First-principles data

[PBEsol] SrCu₂Sb₂ (P4/nmm), (100) facet, 4.5 Å film: E_surf = 0.6 J m-2
[PBEsol] HfZrTaSe₆, Sb_Se (next to 2 Ta and 1 Zr) in a sheet, 1 in 18: vacuum work function = 5.0 eV
[r2SCAN] β-TaNO (P2₁/c), (001) facet, 5.2 Å film: E_surf = 1.6 J m-2
[PET-OMAD-S (machine-learned potential)] CaCuP (P6₃/mmc), Ge_P, 1 in 8: substitution energy E_sub = 1.5 eV
[MACE-MPA-0 (machine-learned potential)] ScAl₃O₆ (Cm), V_O⁰ (next to 3 Al and 1 Sc), 30-atom cell, from the pure elements: E_form = 7.7 eV
[PBEsol] SrCa₅SnGeO₂ (Amm2): formation energy = -1.6 eV per atom
[PBEsol] ordered In₀.₅Ga₀.₅N (R-3m), (010) facet, 4.8 Å film: vacuum work function = 4.6 eV
[PBE] B3P2Sb (P3m1), (11-20) surface, 6.8 Å film: calculated minimum direct energy gap = 0.446 eV
[LDA] Ti₂HgSn (Pmmm), (110) facet, 7.3 Å film: vacuum work function = 4.5 eV
[PBE] Pb₂SnS₂Se (P3m1), S_Pb⁰ (next to 3 S and 3 Se), 24-atom cell: average outward displacement of the defect's nearest neighbors = 0.036 angstrom, max. displacement of host atoms = 0.385 angstrom
[PBEsol] Pb₃CdSn₂TeSe₅ (Cmmm): mean Se–neighbor distance (6 nearest neighbors) = 3.019 angstrom
[r2SCAN] BiSbSeTe₂ (R3m), 2D sheet, 3 layers (remark: doubtful): ionization energy = 4.8 eV